Calculated properties

Compound  Case  Functional  Remark  Result
clean (100) facet of the cubic polymorph of TaN (distorted structure)  Si atom (bonded to 4 O, and to N of the surface) of intact adsorbed Si(OEt)4, 0.65 nm⁻² coverage  PBEsol ΔSCF on r²SCAN+rVV10 geometries  not checked against measurements; the thin slab distorts; the surface is metastable, as it has a lower form; the slab is probably too thin, so it may be 0.4 eV off; the hole is probably overscreened in this small cell  core-level Si 2p3/2 binding-energy shift (relative to Si bonded to 4 O in gaseous Si(OEt)4, after adding the adsorbate-free surface's work function) -0.96 eV
α-cristobalite SiO2(101) surface with 4.9 single silanol groups per nm²  Si atom (in a molecule with no bond to the surface; bonded to 3 H and N) of intact adsorbed SiH3(NMe2), 0.61 nm⁻² coverage  PBEsol ΔSCF on r²SCAN+rVV10 geometries  not checked against measurements  core-level Si 2p3/2 binding-energy shift (relative to Si bonded to 3 H and N in gaseous SiH3(NMe2)) 0.09 eV
GaN(10-10) (clean surface)  Si atom (in SiH3; bonded to 3 H, and to N of the surface) of reacted SiH4 (split into SiH3 (on N) and H (on Ga)), 1.01 nm⁻² coverage  HSE06 ΔSCF on r²SCAN+rVV10 geometries  not checked against measurements; other products may be lower  EB(Si 2p3/2) − EB(Si 2p3/2 of Si bonded to 4 H in gas-phase SiH4) -0.90 eV
TiN(100) (clean surface)  Si atom (in Cl3Si; bonded to 3 Cl, and to Ti of the surface) of the adsorbed product of the step SiCl3* → SiCl2* + Cl* (earlier: Si2Cl6 dissociates at its bond to SiCl3; SiCl3 = trichlorosilyl), 0.86 nm⁻² coverage  r²SCAN ΔSCF on r²SCAN+rVV10 geometries  not checked against measurements; the program warned about the relaxation's electronic state; the product may have lower forms  EB(Si 2p3/2) + Φ(adsorbate-free surface) − EB(Si 2p3/2, Si bonded to 3 Cl and Si in Si2Cl6 gas) -4.57 eV; initial-state part of the Si 2p3/2 XPS chemical shift relative to silicon with 3 Cl and one Si as bonded neighbors in Si2Cl6 vapor (work function of the surface before adsorption added) -2.47 eV; screening contribution to the Si 2p3/2 binding energy shift with respect to Si bound to 3 Cl and Si in gaseous Si2Cl6 (adsorbate-free surface work function added) -2.10 eV
fluorinated (-111) surface of monoclinic HfO2 with 18.3 F atoms per nm²  Si atom (bonded to 3 H and N; Si-N 1.70 Å) of intact adsorbed trisilylamine, 0.76 nm⁻² coverage  PBEsol ΔSCF on r²SCAN+rVV10 geometries  not checked against measurements; the surface is metastable, as it has a lower form; a bond of the surface opens  Si 2p3/2 binding energy shift relative to Si bonded to 3 H and N in gas-phase SiH3(NSi2H6) 0.00 eV
clean (010)-oriented NiSi surface (Pnma convention, b shorter than a and c)  Si atom (bonded to 2 H, and to 2 Ni and Si of the surface) of intact adsorbed SiH2, 0.89 nm⁻² coverage  RPBE ΔSCF on r²SCAN+rVV10 geometries  not checked against measurements; the thin slab distorts; the surface is metastable, as it has a lower form; at best metastable, as a reacted form is lower; a bond of the surface opens  Si 2p3/2 BE shift from Si with 2 bonded H neighbors in SiH2 vapor (WF of the adsorbate-free surface added) -4.40 eV
fluorinated monoclinic ZrO2(001), with 7.5 bridging F per nm²  Si atom (in C3H9Si; bonded to 3 C, and to O of the surface) of reacted SiMe3Cl (split into C3H9Si (on O) and Cl (on Zr)), coverage 0.93 per nm²  r²SCAN ΔSCF on r²SCAN+rVV10 geometries  not checked against measurements; other products may be lower  Si 2p3/2 core-level shift with respect to Si bound to 3 C and Cl in gaseous trimethylchlorosilane -0.69 eV; initial-state Si 2p3/2 binding energy shift vs. Si bonded to 3 C and Cl in gas-phase SiMe3Cl 0.37 eV; core-hole screening contribution to the silicon 2p3/2 shift relative to Si bonded to 3 C and Cl in gaseous Me3SiCl -1.06 eV
(1-102) face of alpha-phase Al2O3, hydroxylated to 4.1 terminally bound and 4.1 bridge-bonded OH per nm²  Si atom (in ClH2Si; bonded to 2 H and Cl, and to O of the surface) of reacted SiH2Cl2 (split into ClH2Si (on O) and Cl (on Al)), 0.82 nm⁻² coverage  HSE06 ΔSCF on r²SCAN+rVV10 geometries  not checked against measurements; other products may be lower  Si 2p3/2 BE shift relative to gas-phase SiH2Cl2 (Si bonded to 2 H and 2 Cl) -0.61 eV
β-Si3N4(0001) with 6.0 NH2 and 6.0 NH per nm²  Si atom (in C4H12N2Si; bonded to H and 2 N, and to N of the surface) of the adsorbed product of the step N-SiH(NMe2)2* + H → N-SiH(NMe2)(NMeCH2)* + H2 (earlier: SiH(NMe2)3 binds at N-H and loses NMe2 as HNMe2), coverage 0.67 per nm²  HSE06 ΔSCF on r²SCAN+rVV10 geometries  not checked against measurements; the product may have lower forms  Si 2p3/2 core-level shift with respect to Si with H and 3 N neighbors in free SiH(NMe2)3 -1.02 eV
hydroxylated anatase TiO2(001) at a terminal OH coverage of 4.7 nm⁻²  Si atom (in C7H18NSi, which has no bond to the surface; bonded to N and 3 C) of reacted trimethyl(pyrrolidino)silane (turned into C7H18NSi (with H from the slab, with no bond to the surface)), 0.78 nm⁻² coverage  PBEsol ΔSCF on r²SCAN+rVV10 geometries  not checked against measurements; the real surface's full reconstruction is left out; other products may be lower  core-level Si 2p3/2 binding-energy shift (relative to Si bonded to N and 3 C in gaseous SiMe3(NC4H8)) 1.53 eV
amorphous InGaZnO4 with 6.9 OH groups/nm²  Si atom (in C8H23N2Si; bonded to 2 H and 2 N, and to O of the surface) of reacted SiH2(NEt2)2 (turned into C8H23N2Si (with H from the slab, on Ga and O)), 0.43 nm⁻² coverage  PBEsol ΔSCF on r²SCAN+rVV10 geometries  not checked against measurements; one small patch, and a learned potential made the glass; the surface is metastable, as it has a lower form; other products may be lower  ΔEB(Si 2p3/2) referenced to Si bonded to 2 H and 2 N in gas-phase SiH2(NEt2)2 -0.09 eV
AlN(10-10) fully covered with Al-NH2 and N-H groups (one NH2 per top Al, one H per top N)  Si atom (bonded to 2 H and 2 Cl, and to 2 N of the surface) of intact adsorbed SiH2Cl2, 1.08 nm⁻² coverage  HSE06 ΔSCF on r²SCAN+rVV10 geometries  not checked against measurements; partly dissociated, with a bond stretched by over 18%  Si 2p3/2 BE shift relative to gas-phase SiH2Cl2 (Si bonded to 2 H and 2 Cl) -3.61 eV
clean Ta(110) surface  Si atom (in C6H18N3Si; bonded to 3 N, and to Ta of the surface) of reacted SiH(NMe2)3 (split into C6H18N3Si (on Ta) and H (on Ta)), 0.81 nm⁻² coverage  PBEsol ΔSCF on r²SCAN+rVV10 geometries  not checked against measurements; other products may be lower  core-level Si 2p3/2 binding-energy shift (relative to Si bonded to H and 3 N in gaseous SiH(NMe2)3, after adding the adsorbate-free surface's work function) -0.52 eV
bare β-Ga2O3(010)  Si atom (in SiH2; bonded to 2 H, and to 2 O of the surface) of reacted SiH2Cl2 (split into SiH2 (on O) and 2 × Cl (on Ga)), coverage 0.73 per nm²  HSE06 ΔSCF on r²SCAN+rVV10 geometries  not checked against measurements; the surface is metastable, as it has a lower form; other products may be lower  Si 2p3/2 BE shift relative to gas-phase SiH2Cl2 (Si bonded to 2 H and 2 Cl) -0.88 eV